DFT results

reduced-density amorphous InGaZnO4 (ρ = 5.53 g cm⁻³), metal atom (of those within 4 Å) whose 1s level changes most at interstitial H (charge +1) by r²SCAN ΔSCF (remark: not checked against measurements; a learned potential made the glass; without the cell's charged background, about 0.2 eV higher per unit of positive charge; some sites include a lasting rearrangement of the glass) -> avg. ΔBE(Ga 2p) (10 Ga sites, vs. mean Ga BE of the defect-free film) 0.27 eV, minimum Ga 2p core-level binding-energy shift over 10 Ga sites (relative to the Ga mean in the defect-free film) -0.13 eV, maximum ΔE_B(Ga 2p) over 10 Ga-occupied sites, referenced to the mean for Ga in the defect-free film 0.72 eV, avg. ΔBE(In 3d) (11 In sites, vs. mean In BE of the defect-free film) 0.23 eV, minimum In 3d core-level binding-energy shift over 11 In sites (relative to the In mean in the defect-free film) -0.28 eV, maximum ΔE_B(In 3d) over 11 In-occupied sites, referenced to the mean for In in the defect-free film 0.70 eV